Simulation summary

tetragonal Hf₄GaPbAs₆ [No. 121] | PET-OMat-S (machine-learned potential) | compression modulus 102 GPa
trigonal InGaAl₄N₆ [No. 156] | PET-MAD-S 1.6 (machine-learned potential) | second-order elastic constant C44 86.95 GPa | ν_VRH 0.264 | Vickers hardness predicted by an empirical model 15.68 GPa | isotropic aggregate V_P 8.418 km s⁻¹ | aggregate shear-wave velocity V_S 4.765 km s⁻¹ | Debye temperature from elastic constants 701.0 K